According to HSE06@PBE, InGa2Al2AsP4 (Cm) has a computed E_g of 2.2 eV.